Within DFT (PBEsol), Ba$_{3}$O$_{9}$Sc$_{4}$ (R-3) is found to have a static k value of 29.6. S$_{2}$SnTe$_{2}$W (P3m1) was studied in rVV10, where its atomic volume equals 25.9 Å^3/atom. AgF$_{2}$K (P6$_{3}$/mmc) ((11-20) biaxial strain, ε = +3%) was studied in r2SCAN meta-GGA, where its E$_{strain}$ equals 5.539 meV/atom and its ⟨σ$_{∥}$⟩ (tension positive) equals 1.861 GPa. Within BEEF-vdW, Ba$_{3}$O$_{4}$Pt (I4/mmm) ((001) biaxial strain, ε = +1%) is found to have an E$_{strain}$ of 2.904 meV/atom and a ⟨σ$_{∥}$⟩ (tension positive) of 2.607 GPa. Within PET-MAD-S 1.6 (machine-learned potential), Ru2SiP (P4/mmm) is found to have an atomic volume of 12.4 Å^3/atom. Within DFT (PBEsol), Be$_{3}$CdTe$_{4}$ (Cm) is found to have a static k value of 9.4. AuGaLiY (F-43m) was studied in r2SCAN meta-GGA, where its formation energy from the elements equals -0.70 eV/atom. Within vdW-DF-cx, HfS$_{6}$Ti$_{2}$ (P-31m) (-1.5% biaxial strain parallel to (0001), zero out-of-plane strain) is found to have a lowest optical phonon frequency at Γ (imaginary shown as negative) of 79.71 cm^-1. Within r2SCAN meta-GGA, O$_{7}$Sc$_{3}$Ta (C222$_{1}$) (remark: without LO-TO splitting) is found to have a top zone-centre optical mode of 948 cm^-1. Within HSE06 hybrid DFT, AsGa$_{2}$Sb (P3m1) is found to have an atomic volume of 25.9 Å^3/atom. InNV$_{2}$ (P6$_{3}$/mmc) (same cell size and shape as Ti$_{2}$InN) was studied in DFT (PBEsol), where its near-Fermi-level density of states (DOS, window half-width ≈ 0.2 eV) equals 0.921 states/eV per atom. KLi2P (R3m) was studied in PET-OMat-S+D3(BJ) (machine-learned potential), where its stiffness matrix element C44 equals 2.29 GPa and its Poisson's ratio (Voigt–Reuss–Hill average) equals 0.258. AuBa$_{2}$P (R-3m) was studied in DFT (PBEsol), where its stiffness matrix element C33 equals 34.68 GPa, its stiffness matrix element C44 equals 22.32 GPa, its Poisson's ratio (Voigt–Reuss–Hill average) equals 0.287, its longitudinal wave velocity of the polycrystalline aggregate equals 2.886 km/s, its aggregate shear-wave velocity V$_{S}$ equals 1.579 km/s and its Debye temperature (elastic) equals 160.3 K. Within SG4, SrAg2Al3 (P6/mmm) (remark: without LO-TO splitting) is found to have a top zone-centre optical mode of 355 cm^-1. Nb$_{2}$O$_{8}$Pb$_{3}$ (R-3m) was studied in DFT (PBEsol) (remark: without LO-TO splitting), where its top zone-centre optical mode equals 857 cm^-1. Se$_{4}$Si$_{3}$ (Pbam) was studied in PET-MAD-S 1.6 (machine-learned potential) (remark: without LO-TO splitting), where its top zone-centre optical mode equals 386 cm^-1. Cd$_{2}$MgO$_{3}$SZn (Pm) (-0.8% uniaxial deformation along [010]) was studied in HLE16, where its calculated bandgap equals 2.18 eV. Within DFT (PBEsol), AlO$_{6}$PbSrTa (F-43m) (remark: doubtful: the cell and its end members may not have kept one structure) is found to have an energy relative to the composition-weighted average of Sr$_{2}$AlTaO$_{6}$ and Pb$_{2}$AlTaO$_{6}$ in their Fm-3m forms of -0.741 meV/atom. CdGaSbSe (R3m) ((0001) biaxial strain, ε = -1%) was studied in PET-OMAD-S (machine-learned potential), where its E$_{strain}$ equals 1.625 meV/atom and its ⟨σ$_{∥}$⟩ (tension positive) equals -0.967 GPa. Within r2SCAN meta-GGA, F$_{2}$OSeY$_{2}$ (P4mm) (remark: doubtful: the cell and its end members may not have kept one structure) is found to have an energy relative to the composition-weighted average of YOF and YSeF in their P4/nmm forms of 286.6 meV/atom. Within HSE06 hybrid DFT, FMgO$_{2}$Sb (P2$_{1}$/m) is found to have a calculated minimum direct band gap of 4.863 eV. Within SevenNet-0 (machine-learned potential), BaCa$_{2}$O$_{5}$Sr$_{2}$ (C2/m) is found to have an aggregate shear-wave velocity V$_{S}$ of 3.236 km/s and a Debye temperature (elastic) of 415.4 K. OsP$_{4}$Si$_{4}$ (P1) (-1.5% uniaxial deformation along [010]) was studied in r2SCAN meta-GGA, where its lattice parameter along the a axis equals 4.974 Å, its unit cell dimension b equals 5.553 Å, its lattice constant c equals 6.201 Å, its mass density equals 4.701 g cm⁻³, its average nearest-neighbor distance ⟨d$_{NN}$⟩ equals 2.264 Å and its shortest bond length from P to its first coordination sphere equals 2.210 Å. BaF$_{6}$Ni (R-3) was studied in r2SCAN meta-GGA, where its atomic volume equals 13.7 Å^3/atom. ScTa$_{2}$Zn$_{6}$ (P6/mmm) was studied in DFT (PBEsol), where its lowest optical phonon frequency at Γ (imaginary shown as negative) equals 78.73 cm^-1. Al$_{3}$CuRu$_{2}$ (Cmmm) (at 7.5 gigapascals) was studied in PET-OMAD-S (machine-learned potential), where its lowest optical phonon frequency at Γ (imaginary shown as negative) equals 147.4 cm^-1. Within HSE06 hybrid DFT, F$_{6}$GaV (R-3) is found to have an atomic volume of 12.8 Å^3/atom. AlMn$_{3}$ (Fm-3m) was studied in r2SCAN meta-GGA (remark: not the ground state; doubtful), where its net magnetization equals 1.56 μB/atom. Within DFT-LDA, Cl$_{2}$GaI (C2/m) (at 6 gigapascals) is found to have a lowest optical phonon frequency at Γ (imaginary shown as negative) of -43.09 cm^-1. Ga$_{2}$Ge$_{2}$Y (P-3m1) was studied in MACE-MPA-0 (machine-learned potential), where its stiffness matrix element C44 equals 32.29 GPa, its Poisson's ratio (Voigt–Reuss–Hill average) equals 0.335, its longitudinal wave velocity of the polycrystalline aggregate equals 3.909 km/s, its aggregate shear-wave velocity V$_{S}$ equals 1.947 km/s and its Debye temperature (elastic) equals 234.2 K. O$_{4}$SnZr (Cmmm) was studied in GLLB-SC, where its calculated bandgap equals 4.75 eV. GaNaO$_{4}$Zn$_{2}$ (I-42m) ((110) biaxial strain, ε = -1%) was studied in r2SCAN meta-GGA (remark: without LO-TO splitting), where its top zone-centre optical mode equals 657 cm^-1.